According to r2SCAN+rVV10 with HSE06 band edges, orthorhombic Bi2S3(100) contacted by cubic CoAl(110) (remark: this method failed a lab check: a barrier's change between two metals on one substrate) has an electron Schottky barrier of -0.0527 eV and a hole Schottky barrier of 1.68 eV.
According to r2SCAN+rVV10 with HSE06 band edges, the ZrTe2/1L phosphorene junction (remark: this method failed a lab check: a barrier's change between two contacts, against spectra) has an electron Schottky barrier of 1.08 eV and a hole Schottky barrier of 0.433 eV.
At the r2SCAN+rVV10 with HSE06 band edges level, InSe(0001) (P-6m2) contacted by hexagonal Cr2AlC(0001) (remark: this method failed a lab check: a barrier's change between two metals on one substrate) shows an electron Schottky barrier of 0.654 eV and a hole Schottky barrier of 0.447 eV.
At the r2SCAN with hybrid band edges level, amorphous Al0.5B0.5O0.91N0.39 on GaN (remark: a learned potential made the glass; this method failed a lab check: barrier for electrons) shows a conduction band discontinuity (Al0.5B0.5O0.91N0.39 relative to GaN) of 3.33 eV.
At the r2SCAN+rVV10 with HSE06 band edges level, tetragonal SrWO4(101) contacted by hexagonal Pr(0001) (remark: this method failed a lab check: a barrier's change between two metals on one substrate; 4f levels left out) shows an electron Schottky barrier of 0.715 eV and a hole Schottky barrier of 5.23 eV.
At the r2SCAN+rVV10 with HSE06 band edges level, orthorhombic CaBr2(110) contacted by fluorite-type NiSi2(110) (remark: this method failed a lab check: a barrier's change between two metals on one substrate) shows an electron Schottky barrier of 2.31 eV and a hole Schottky barrier of 3.58 eV.
At the r2SCAN+rVV10 with HSE06 band edges level, Pm-3m NiAl(110) on I4/mmm Sr4As2O(001) (remark: this method failed a lab check: a barrier's change between two metals on one substrate) shows an electron Schottky barrier of 0.549 eV and a hole Schottky barrier of 1.20 eV.
At the r2SCAN+rVV10 with HSE06 band edges level, orthorhombic BaSiO3(001) contacted by tetragonal Sn(101), coincidence cell 2 (remark: this method failed a lab check: a barrier's change between two metals on one substrate) shows an electron Schottky barrier of 2.57 eV and a hole Schottky barrier of 3.88 eV.
At the r2SCAN+rVV10 with HSE06 band edges level, cubic MgTe2(110) contacted by β-W(110), coincidence cell 2 (remark: this method failed a lab check: a barrier's change between two metals on one substrate) shows an electron Schottky barrier of 0.809 eV and a hole Schottky barrier of 0.933 eV.
At the r2SCAN+rVV10 with HSE06 band edges level, cubic BeS(110) contacted by tetragonal TiAlN2(001) [rock salt (100)] (remark: this method failed a lab check: a barrier's change between two metals on one substrate) shows an electron Schottky barrier of 0.751 eV and a hole Schottky barrier of 3.33 eV.
According to r2SCAN+rVV10 with HSE06 band edges, Fm-3m Pt(111) on R-3m Cs2O(0001) (remark: this method failed a lab check: a barrier's change between two metals on one substrate) has an electron Schottky barrier of 1.70 eV and a hole Schottky barrier of 0.567 eV.
According to r2SCAN+rVV10 with HSE06 band edges, trigonal Pr2O2Se(01-11) contacted by orthorhombic Ag3Sn(100) (remark: this method failed a lab check: a barrier's change between two metals on one substrate; 4f levels left out) has an electron Schottky barrier of 1.18 eV and a hole Schottky barrier of 1.82 eV.
At the r2SCAN+rVV10 with HSE06 band edges level, Pnma NiSi(111) on C2/m Ga4GeO8(001) (remark: this method failed a lab check: a barrier's change between two metals on one substrate) shows an electron Schottky barrier of 0.782 eV and a hole Schottky barrier of 3.47 eV.
At the r2SCAN+rVV10 with HSE06 band edges level, cubic CdS(110) contacted by rhombohedral NiS(02-21) (remark: this method failed a lab check: a barrier's change between two metals on one substrate) shows an electron Schottky barrier of 0.498 eV and a hole Schottky barrier of 1.61 eV.
At the r2SCAN+rVV10 with HSE06 band edges level, Pt(111) on HfO2(001) (tetragonal zirconia structure) shows an electron Schottky barrier of 2.58 eV. Experiment gives Pt on HfO2 a Schottky barrier for electrons of 3.3 eV (film, from band gap minus valence band offset, XPS).
According to r2SCAN+rVV10 with HSE06 band edges, the Mo(110)/1L WSSe (S side down) junction (remark: this method failed a lab check: a barrier's change between two contacts, against spectra) has an electron Schottky barrier of 0.592 eV and a hole Schottky barrier of 1.34 eV.
According to r2SCAN with HSE06 band edges, LaSi on Cd2SeTe(110) (remark: this method failed a lab check: a barrier's change between two contacts on one III–V crystal; this method failed a lab check: a barrier's change between two nitrides or other such compounds on Si or Ge) has an electron Schottky barrier of -0.395 eV and a hole Schottky barrier of 1.49 eV.
According to r2SCAN+rVV10 with HSE06 band edges, orthorhombic Na2PtO2(001) contacted by AlB2-type YSi2(10-11) (remark: this method failed a lab check: a barrier's change between two metals on one substrate) has an electron Schottky barrier of 1.41 eV and a hole Schottky barrier of 1.77 eV.
At the r2SCAN+rVV10 with HSE06 band edges level, Fm-3m Cu(100) on Pm-3m RbAu(100) (remark: this method failed a lab check: a barrier's change between two metals on one substrate) shows an electron Schottky barrier of -0.0707 eV and a hole Schottky barrier of 0.251 eV.
At the r2SCAN+rVV10 with HSE06 band edges level, defect chalcopyrite ZnAl2Te4(100) contacted by cubic LaZn(100) (remark: this method failed a lab check: a barrier's change between two metals on one substrate) shows an electron Schottky barrier of 0.798 eV and a hole Schottky barrier of 1.40 eV.
According to r2SCAN+rVV10 with HSE06 band edges, corundum-type In2O3(0001) covered by Cu(111) has an electron Schottky barrier of -0.296 eV.
According to r2SCAN+rVV10 with HSE06 band edges, orthorhombic BiVO4(010) contacted by trigonal Ta2C(10-10) (remark: this method failed a lab check: a barrier's change between two metals on one substrate) has an electron Schottky barrier of 0.296 eV and a hole Schottky barrier of 3.25 eV.
At the r2SCAN+rVV10 with HSE06 band edges level, monoclinic Ba3P14(011) contacted by fcc Ag(100) (remark: this method failed a lab check: a barrier's change between two metals on one substrate) shows an electron Schottky barrier of 0.797 eV and a hole Schottky barrier of 1.64 eV.
At the r2SCAN with HSE06 band edges level, a ScSi/InAlAs2(001) Schottky contact (remark: this method failed a lab check: a barrier's change between two contacts on one III–V crystal; this method failed a lab check: a barrier's change between two nitrides or other such compounds on Si or Ge) shows an electron Schottky barrier of 0.275 eV and a hole Schottky barrier of 1.08 eV.